Simulation summary

interstitial H near the interface of amorphous Al2O3 on ZnO(11-20), 0.8 Å into ZnO from interface 1, bonded to 1 O in charge state +1 and to 2 Zn in charge state -1 by TASK (remark: one site in one model; not converged with the cell's size; its depth differs with its charge; the same calculation in HSE06 missed its lab check) => effective correlation energy U (negative for negative-U behavior), charge state 0 -4.12 eV
elementary step PCH3* → CH3* + P* on the Al/Cu-terminated η2-CuAl(001) surface, with cell axes ordered b < c < a by harmonic transition-state theory on rev-vdW-DF2 (remark: this method missed its lab check on barriers) => base-10 logarithm of the forward reaction rate constant in s⁻¹ at 200 °C 2.0, base-10 logarithm of the forward reaction rate constant in s⁻¹ at 300 °C 3.9, base-10 logarithm of the forward reaction rate constant in s⁻¹ at 400 °C 5.3, log10 of the backward rate constant in site⁻¹ s⁻¹ at 300 °C and unit coverages -2.1
polar o-phase (Pca21) HfO2 (010) film with 6 layers of metal ions and vacuum on both sides, polar axis c, 2×1 cell, bare, doped with 1 Ti for Hf per 53 Å² cell, dopants in the outermost cation layer at the face with the higher vacuum level before doping by r²SCAN+rVV10 (remark: not checked against measurements) => energy to dissolve rutile TiO2 in the host and precipitate monoclinic HfO2 -0.663 eV per Ti, vacuum-level offset relative to its undoped value (high-E_vac face minus low-E_vac face, labelled prior to doping) -0.20 eV
Cl substituting for Si at the coincidence interface of C54 TiSi2(001) with bcc Ta(110), one solute atom per 1.18 nm², matched at 6:15 surface cells, rotated by 10.7°, Ta strained by 1.6% and 0.2%, with a the shortest axis and c the longest by r2SCAN (remark: not checked against measurements; an idealized interface, with no sites tried inside the Ta; the conductor would break within itself first) => surface segregation energy (bulk TiSi2 substitutional site → Ta fracture face, negative if segregation is favored) -4.37 eV
hydroxylated bixbyite In2O3(111), with 3.4 bridging OH per nm², reaction O-H* + Ti(NMe2)4 → O-Ti(NMe2)3* + HNMe2 (first ligand exchange), 1.78 nm² cell by RPBE//r²SCAN+rVV10 (remark: not checked against measurements) => adsorption energy before reaction (negative if bound) 1.46 eV, reaction energy from separated reactants to separated products, best site found -0.15 eV
H interstitial in amorphous In-Ti-O (In:Ti = 5:1) by HISS (remark: a learned potential made the glass; leaves out levels buried in the valence band) => site-to-site standard deviation of the filled Kohn-Sham H level, q = -1 0.20 eV
CH3OH adsorbed on the Mo(110) surface precovered with 7.1 × 10^14 CO/cm², cell cross-section 1.12 nm^2 by r²SCAN+rVV10//rev-vdW-DF2 (remark: the same calculation in rev-vdW-DF2 missed its lab check on clean surfaces) => Ead (negative = bound) -1.27 eV, ΔE_ads relative to the clean surface (positive = weaker adsorption) -0.31 eV
substitutional I on one Sc site 2.6 Å below the Sc-terminated ScSi(010) surface, c < a < b setting by rev-vdW-DF2 (remark: this method missed its lab check on pure metals; reference state: run without spin, though it may be magnetic; reference state: metastable, as a structure with a displaced host atom lies lower) => E_segr from a like site at 4.8 Å depth to this site (negative if exothermic) -0.02 eV
non-crystalline In-Ga oxide of metal composition In:Ga = 1:5, Ga atom (bonded to 4 O at 1.85 to 1.89 Å) (the 2nd highest in coupling of 3 such), defect-free, melt-quenched sample 7 by LAK on r²SCAN geometries (remark: such values missed their lab check; a learned potential made the glass) => C_Q (e²qQ/h) of ⁷¹Ga 17.0 MHz
In-Ga-Zn oxide (amorphous, 5:1:6 metal atomic ratio), Zn atom (bonded to 4 O at 1.91 to 1.98 Å), defect-free, melt-quenched sample 6 by r²SCAN with semicore states (remark: such values missed their lab check; a learned potential made the glass) => C_Q (e²qQ/h) of ⁶⁷Zn -8.6 MHz
CH adsorbed on the mixed aluminum/cobalt-terminated (110) face of CoAl already covered with 4.4 CO species per square nanometer, cell cross-section 0.91 nm^2 by RPBE//rev-vdW-DF2 (remark: the same calculation in rev-vdW-DF2 missed its lab check on clean surfaces) => formation energy with CH4(g) and H2(g) as reference states 1.55 eV, ΔE_ads relative to the clean surface (positive = weaker adsorption) 0.31 eV
non-crystalline Ga-Zn oxide of metal composition Ga:Zn = 5:1, O atom (bonded to 3 Ga; to 3 Ga and 1 Zn without the defect; 3.72 Å from the defect) at interstitial H (charge -1; as H on metal; nearest metals Ga at 1.5 Å, Zn at 2.0 Å, Ga at 3.0 Å, Ga at 3.3 Å and Ga at 3.3 Å) by r2SCAN (remark: such values missed their lab check; a learned potential made the glass; usually not the lowest form at this charge; includes a lasting rearrangement of the glass; the sign means little, as η is near 1) => C_Q(¹⁷O) -4.49 MHz, EFG tensor asymmetry 0.96
diamond-cubic Ge (space group Fd-3m), Au on Ge's site, at the measured lattice, charge 0, spin 1/2, about Cs symmetry, nucleus: Ge with 3 Ge at 2.43 to 2.48 Å and 1 Au at 2.48 Å, with the most spin, mean of 2 alike by r²SCAN on HSE06 geometries (remark: sensitive to the k-mesh; rough, as it's sensitive to the k-mesh; the isotropic part lacks core polarization) => isotropic ⁷³Ge hyperfine constant -36.9 MHz, ⁷³Ge anisotropic hf coupling A_aniso (A∥ = A_iso + 2A_aniso) -7.75 MHz
In-Ga-Zn oxide (amorphous, 1:2:1 metal atomic ratio), In atom (bonded to 6 O; 2.64 Å from the defect) at interstitial H (charge +1; as a hydroxyl; nearest metals Zn at 2.3 Å, In at 2.4 Å, Ga at 2.6 Å, In at 2.6 Å and Ga at 2.8 Å) by LAK on r²SCAN geometries (remark: such values missed their lab check, which had only other elements; a learned potential made the glass) => ¹¹⁵In NMR quadrupolar coupling parameter C_Q 155 MHz
solid Zr2(C6H15NSi)2(NMe2)4 (C6H15NSi has SMILES CC[Si]([N-2])(CC)CC), molecular crystal, space group P21/c, Z = 2 in the primitive cell, hypothetical structure based on the Ti analogue by rev-vdW-DF2 => density 1.303 g/cm^3, length of the unique-axis lattice vector 12.839 angstrom, lowest optical phonon frequency at q = 0 25 cm-1
HfZrO4 (space group Pc), Sc on Hf's site next to W on Hf's site, an ordered alloy, in its lowest form at each charge by HSE06 (remark: not checked against measurements) => relaxation volume at charge +1, Fermi level at the top of the valence band -3.8 Å³, relaxation volume in charge state +1 with the Fermi level at the conduction band minimum -2.0 Å³, biaxial strain coefficient of the formation energy ((001) plane, tensile strain positive) in charge state +1, Fermi energy at the valence-band maximum 59 meV/%, slope of defect formation energy vs. tensile strain, uniaxial stress along [100], charge +1, Fermi level at the valence band edge -19 meV/%
cubic iridium (Ir) (space group Fm-3m), Cr solute substituting for Ir at the 60° dislocation with Burgers vector 1/2⟨110⟩, 1/2⟨110⟩(111) slip system, dislocation line along ⟨110⟩, one defect every 8.1 Å along the dislocation by PBEsol => lowest-energy site to core center distance 3.2 angstrom, Voronoi excess volume of its most favourable core site before segregation -2.8 %
Ti2CN (space group I41/amd), Re migration by the vacancy mechanism, an ordered alloy, on Ti's site, paired with a vacancy of Ti by r2SCAN (remark: this method missed its lab check) => activation energy of diffusion at a fixed vacancy concentration 3.93 eV
Al2O3/Al0.25Ga0.75N(0001), Ga atom (bonded to 1 F at 1.83 Å and 3 N at 1.92 to 1.93 Å; bonded to the added F; 1.1 Å into the Al0.25Ga0.75N from the interface at the Ga face (0001) of Al0.25Ga0.75N) at a Ga dangling bond (backed by three N) with added F (charge 0; 0.2 Å into the Al0.25Ga0.75N from the interface at the Ga face (0001) of Al0.25Ga0.75N) in a stack by r²SCAN ΔSCF on HSE06 geometries (remark: atoms' shifts narrowly missed their lab check; one small model of the interface; the glass has partly ordered) => Ga 2p XPS peak shift towards higher binding energy from the mean peak position inside defect-free Al0.25Ga0.75N 0.50 eV
hydrogen-doped rutile GeO2 (P42/mnm), 1.04% O-site substitution, 7.5×10²⁰ cm⁻³, neutral dopants in a periodic supercell, undoped r2SCAN lattice parameters, without SOC by TASK on r²SCAN geometries (remark: not checked against measurements) => spectral weight retained by the unfolded band at EF 60 %, H-derived fraction of the band at the Fermi level EF 0.6 %, projected weight of the undoped band on the atom to be replaced, at the Fermi surface 0.4 %
an S vacancy with added F near the interface of amorphous HfO2 on monolayer WS2, 1.5 Å into the monolayer WS2 from interface 1 by r²SCAN+rVV10 (remark: one site in one model; includes a wider rearrangement of the stack; its depth differs with its charge; the same calculation in HSE06 missed its lab check) => Et − EV (0/-2, ML WS2) 1.55 eV
wurtzite ZnO (space group P63mc), Ag on Zn's site next to Na on Zn's site, charge 0, spin 1, about Cs symmetry, nucleus: Zn with 4 O at 1.95 to 1.96 Å, 3.35 Å from the atom with the most spin, mean of 2 alike by HSE06 (remark: the isotropic part lacks core polarization) => a_iso(⁶⁷Zn) -5.61 MHz, ⁶⁷Zn anisotropic hyperfine constant b (A∥ = a + 2b) -0.65 MHz
single He atom inserted into amorphous WSi2, in one cell, at the highest saddle of the easiest endless path, with nearby atoms W 2.05, Si 2.21, Si 2.36 Å away by r2SCAN (remark: a learned potential made the glass; no mode is imaginary here, as the unstable one also moves the host) => lowest of the three He vibrational frequencies with host atoms fixed 278 cm-1, second-highest of the three vibrational frequencies of He in the frozen host 470 cm-1, wavenumber of the highest of three localised helium modes in a rigid host 609 cm-1
rutile SnO2(110) hydroxylated to 4.7 terminal OH and 4.7 bridging OH per nm², O atom (in HO2; bonded to O, and to Sn of the surface; accepting an H bond from O) of the adsorbed product of the step OH* + H2O2 → OOH* + H2O, adsorbed at a surface density of 0.78 × 10¹⁴ per cm² by HSE06 ΔSCF on r²SCAN+rVV10 geometries (remark: its lab check passed, but had no case like this; the product may have lower forms) => BE(O 1s) relative to E_vac of the surface prior to adsorption (single-line experimental calibration) 537.37 eV, O 1s CLS relative to the substrate component 1.34 eV
transition state of the gas-phase protolysis TiCpCl2F + HF → TiCpClF2 + HCl, on the singlet potential energy surface by ωB97X-D3(BJ) => H-Cl distance (forming bond) 1.47 angstrom, Mayer bond order of the forming H-Cl bond 0.57
cubic boron nitride (BN) (space group F-43m), native boron interstitial (B_i), charge +3, Td symmetry, atom: the defect's B, with 4 N and 6 B as neighbours by RPBE at r²SCAN's lattice => Einstein wavenumber ν̃_E in the stiffest direction with the remaining atoms held fixed 808 cm-1
La2O3(0001) (hexagonal, hydroxylated, 10.0 OH/nm²), band of the bend of OH bonded to Hf and two La (the 3rd highest in wavenumber of 3 such; one mode per cell) at the reacting site before the step O-H* + O-HfCl3* → (O)2HfCl2* + HCl (earlier: HfCl4 binds at O-H and loses Cl as HCl), supercell cross-section 1.2 nm² by r²SCAN+rVV10 (remark: such values missed their lab check in r2SCAN+rVV10; one of several forms of this termination) => harmonic wavenumber 742 cm-1, harmonic frequency of the deuterated isotopologue (D replacing H) 545 cm-1
oxidation of the Ge-Si bond in the SiGe cluster model GeH(SiH3)2-SiH3 by aqueous peracetic acid, one-step oxidation, [etchant] = 1 M, 3 extra explicit H2O by ωB97M-V/C-PCM//B3LYP-D4 (remark: this method missed its lab check; the change with temperature is unreliable; ωB97M-V's barriers for Ge and SiGe are far above those from measured etch rates) => log10 of the reaction rate per bond in 1/s from the Eyring equation at 80 °C with 1 M etchant -6.6
reaction intermediate for oxidation of the Al-As bond in AlCl2(H2O)-AsH2 (AlAs cluster) by aqueous Br2, 3 further explicit waters, etchant at 1 mol/L, multistep oxidation; at this point: with the bond whole and no new group other than water on the metal after the oxidant has split by B3LYP-D4/C-PCM => Al–As distance to the leaving group 2.847 angstrom
hexagonal tantalum disilicide (TaSi2) (space group P6222), bound P–vacancy pair, with the vacancy on the Ta site,, P with 7 Si and 2 Ta neighbors, including Ta vacancy formation, chemical potentials from gaseous P2 for P and the pure element for Ta by r²SCAN+rVV10 on rescaled r²SCAN geometries (remark: not checked against measurements) => energy of solution ΔE_sol (ZPE not included) 3.52 eV, ΔE_sol (with r2SCAN ZPE correction) 3.53 eV
non-crystalline In-Ga oxide of metal composition In:Ga = 1:1, In atom (bonded to 4 O; 2.59 Å from the defect) at interstitial H (charge -1; as a hydroxyl; nearest metals Ga at 2.3 Å, In at 2.6 Å, In at 2.7 Å, Ga at 2.7 Å and Ga at 2.7 Å) by LAK on r²SCAN geometries (remark: such values missed their lab check, which had only other elements; a learned potential made the glass; metals trap two of the electrons, and in HSE06 such forms are almost never as stable as charge +1; includes a lasting rearrangement of the glass) => ¹¹⁵In NMR quadrupolar coupling parameter C_Q -174 MHz
4H-SiC(000-1), with one H on each top C atom, etch step (*Si)3CH + HF(g) → (*Si)3CF + H2(g) (HF replacing H), 0.98 nm² cell by r²SCAN+rVV10 (remark: on the hexagonally stacked one of this polytype's two terraces) => energy of the highest occupied state of the initial slab, referenced to vacuum -4.08 eV, position of the slab's lowest empty level prior to reaction, with the vacuum level set to zero -1.15 eV, change in the slab's outward dipole per simulation cell on going from the unreacted surface to the saddle point -0.55 e Å